DFT results

a-GaZnO (Ga:Zn = 1:2), O vacancy holding one H (charge 0; as H on metal; the missing O was bonded to 1 Ga and 3 Zn; nearest metals Ga at 2.0 Å, Zn at 2.0 Å, Zn at 2.3 Å, Zn at 2.4 Å and Ga at 3.6 Å)
functional: hybrid DFT (HSE06)
remark: not checked against measurements; a learned potential made the glass
energy relative to the mean of the two neighbouring charge states (positive if this form is never stable): 0.46 eV

amorphous InGaZnO4 quenched at 3 K/ps, interstitial H (charge 0; as H on metal; nearest metals Zn at 1.7 Å, Zn at 1.7 Å, Ga at 2.8 Å, In at 3.1 Å and In at 3.2 Å)
functional: hybrid DFT (HSE06)
remark: not checked against measurements; a learned potential made the glass; the structure isn't a minimum in HSE06
energy relative to the mean of the two neighbouring charge states (positive if this form is never stable, counting only the hydride at -1): 2.10 eV

amorphous In-Ga-Zn oxide (In:Ga:Zn = 5:1:6), interstitial H (charge 0; as H on metal; nearest metals Zn at 1.7 Å, Zn at 2.0 Å, Zn at 2.5 Å, In at 2.6 Å and Zn at 3.0 Å)
functional: hybrid DFT (HSE06)
remark: not checked against measurements; a learned potential made the glass; the structure isn't a minimum in HSE06
energy relative to the mean of the two neighbouring charge states (positive if this form is never stable, counting only the hydride at -1): 2.30 eV

non-crystalline In–Ga–Zn oxide with [In]:[Ga]:[Zn] = 1:3:6, interstitial H (charge 0; as H on metal; nearest metals Zn at 1.7 Å, Zn at 1.7 Å, Zn at 2.6 Å, Zn at 3.3 Å and Ga at 3.4 Å)
functional: hybrid DFT (HSE06)
remark: not checked against measurements; a learned potential made the glass; the structure isn't a minimum in HSE06
energy relative to the mean of the two neighbouring charge states (positive if this form is never stable, counting only the hydride at -1): 2.45 eV

non-crystalline In–Ga–Zn oxide with [In]:[Ga]:[Zn] = 3:1:1, O vacancy with one H 3.0 Å away (charge 0; as H on metal; the missing O was bonded to 2 In, 1 Ga and 1 Zn; the metals nearest to the vacant site are In at 2.0 Å, In at 2.1 Å, In at 2.5 Å, Zn at 2.6 Å and Ga at 3.2 Å)
functional: hybrid DFT (HSE06)
remark: not checked against measurements; a learned potential made the glass; a separate and much higher structure than the next lower charge's
energy relative to the mean of the two neighbouring charge states (positive if this form is never stable): 1.89 eV